monoclinic Bi1 Sb1 Sc4 Se2 (P2/m, no. 10) was studied in r2SCAN meta-GGA, where its reflectance (450 nm) equals 39 %, its reflectance (550 nm) equals 37 %, its reflectance (633 nm) equals 35 % and its reflectance (650 nm) equals 35 %.
VPd9Sn2 (P4/mmm) was studied in r2SCAN meta-GGA, where its states at Fermi level with spin-orbit coupling equals 0.30 per eV per atom.
tetragonal As1 Fe1 Ni6 (P4/mmm, no. 123) was studied in r2SCAN meta-GGA, where its site moments (Fe) equals 3.24 μB and its site moments (As) equals 0.06 μB.
monoclinic C4H4CuN2O4Re (P21/c, no. 14) was studied in HSE06 hybrid DFT, where its calculated least direct gap equals 2.30 eV, its calculated band gap with spin-orbit coupling equals 2.28 eV and its calculated least direct gap with spin-orbit coupling equals 2.28 eV.